DFT results

## hexagonal LuLi₄Ag (P6/mmm, hexagonal)
PET-OMAD-S (machine-learned potential) results
remark: doubtful: the cell and its end members may not have kept one structure
enthalpy of mixing ΔH_mix from the C2/m end members LuAg₅ and LuLi₅: -55.95 meV/atom